Calculated properties

crystal & symmetry & method & formation enthalpy [eV/atom] & experiment \\
\hline
hexagonal Zr$_{4}$C$_{3}$S & P6$_{3}$/mmc, #194 & DFT (PBE) & -1.11 & - \\
cubic Lu3AgN & Pm-3m & DFT (r2SCAN) & -0.87 & - \\
Li2CaGe & Fm-3m & DFT (PBE) & -0.43 & - \\
tetragonal lanthanum tin selenide La$_{2}$SnSe$_{3}$ & P-4m2, #115 & HSEsol & -1.83 & - \\
hexagonal intermetallic Sr$_{2}$Pd$_{3}$Au$_{3}$Ga$_{4}$ & P6/mmm, #191 & DFT (r2SCAN) & -0.64 & - \\
tetragonal intermetallic Mn$_{2}$NiSn$_{6}$ & I4/m, #87 & DFT (r2SCAN) & 0.01 & - \\
trigonal manganese zirconium chloride MnZr$_{2}$Cl$_{6}$ & P-3m1, #164 & r2SCAN+U & -1.82 & - \\
monoclinic GaO$_{3}$C$_{3}$N$_{3}$ & Cm, #8 & r2SCAN+rVV10 & -0.57 & - \\
hexagonal titanium lead carbide Ti$_{2}$Pb$_{2}$C & P6$_{3}$/mmc, #194 & DFT (PBE) & -0.35 & - \\
orthorhombic vanadium oxide VO$_{2}$ & Cmcm, #63 & r2SCAN+U & -2.33 & V2O4 (P21/c): formation enthalpy -344 kcal/mol (298 K) \\
rhombohedral MgSiN$_{2}$ & R-3m, #166 & hybrid DFT (HSE06) & -0.98 & - \\
TlPO4 & Cmcm & hybrid DFT (HSE06) & -1.66 & - \\
rhombohedral manganese bromide MnBr$_{2}$ & R3m, #160 & r2SCAN+U & -1.20 & MnBr2 (hexagonal, P-3m1): formation enthalpy -384.9 kJ/mol (298 K) \\
zinkosite (ZnSO$_{4}$) & - & DFT (r2SCAN) & -1.57 & formation enthalpy -233.4 kcal/mol (291 K) \\
monoclinic Na$_{2}$AgC$_{3}$N$_{3}$ & Cm, #8 & DFT (r2SCAN) & -0.10 & - \\
cubic CsGeCl3 & Pm-3m & r2SCAN+rVV10 & -1.58 & - \\